Simulation summary

## bare α-quartz SiO2(0001), closed by siloxane bridges, reaction HfCl4 → HfCl3* + Cl* (dissociative adsorption), surface supercell of 1.44 nm²
transition-state theory on r2SCAN+rVV10 results
remark: this method missed its lab check on barriers; a lower path may exist; may be largely strain; the saddle may be that of another motion
common logarithm of the barrier-crossing frequency per free site, in s⁻¹, from the gas at 1 Torr and 100 °C: -49.4
common logarithm of the barrier-crossing frequency per free site, in s⁻¹, from the gas at 1 Torr and 200 °C: -38.8
common logarithm of the barrier-crossing frequency per free site, in s⁻¹, from the gas at 1 Torr and 300 °C: -31.9
common logarithm of the barrier-crossing frequency per free site, in s⁻¹, from the gas at 1 Torr and 400 °C: -27.1
log10 of the rate constant in s⁻¹ from the adsorbed state at 100 °C: -42.4
log10 of the rate constant in s⁻¹ from the adsorbed state at 200 °C: -31.0

## H-terminated Si(110), reaction GeH4(g) + H* → GeH3* + H2(g) (exchange with a surface group; the molecule's Ge atom gives one of its own H atoms to the leaving group, and takes the surface's) at a surface Si atom, surface supercell of 1.25 nm²
transition-state theory on rev-vdW-DF2//r2SCAN+rVV10 results
remark: not checked against measurements
common logarithm of the barrier-crossing frequency per free site, in s⁻¹, from the gas at 1 Torr and 400 °C: -8.1
common logarithm of the barrier-crossing frequency per free site, in s⁻¹, from the gas at 1 Torr and 600 °C: -4.9
common logarithm of the barrier-crossing frequency per free site, in s⁻¹, from the gas at 1 Torr and 800 °C: -2.9
common logarithm of the barrier-crossing frequency per free site, in s⁻¹, from the gas at 1 Torr and 1000 °C: -1.5

## unpassivated, adsorbate-free Si(001) surface, 2×1, reaction Si3H8(g) → SiH(SiH3)2* + H* (dissociative adsorption; SiH(SiH3)2 goes to the Ge atom and H to the Si atom) at the two atoms of one dimer (bare Si and bare Ge), surface supercell of 2.36 nm²
transition-state theory on RPBE//r2SCAN+rVV10 results
remark: r2SCAN+rVV10 missed its lab check on barriers
common logarithm of the barrier-crossing frequency per free site, in s⁻¹, from the gas at 1 Torr and 400 °C: -3.9
common logarithm of the barrier-crossing frequency per free site, in s⁻¹, from the gas at 1 Torr and 600 °C: -3.0
common logarithm of the barrier-crossing frequency per free site, in s⁻¹, from the gas at 1 Torr and 800 °C: -2.4
common logarithm of the barrier-crossing frequency per free site, in s⁻¹, from the gas at 1 Torr and 1000 °C: -2.0